Calculated properties

When a Ga atom (bonded to 4 O; 4.00 Å from the defect) at interstitial H (charge +1; as a hydroxyl; nearest metals Ga at 2.4 Å, In at 2.7 Å, Ga at 2.8 Å, Zn at 2.9 Å and Ga at 2.9 Å) in amorphous InGaZnO4 of low density (5.53 g/cm³) is calculated with HSE06 on r²SCAN geometries (remark: such values missed their lab check; a learned potential made the glass), the quadrupole coupling C_Q of ⁷¹Ga is 13.3 MHz.